When a freestanding sheet of NpSO₅ (+2.4% biaxial strain in its plane) is calculated with GGA-PBEsol, the magnetic moment per atom is 0.14 Bohr magnetons per atom.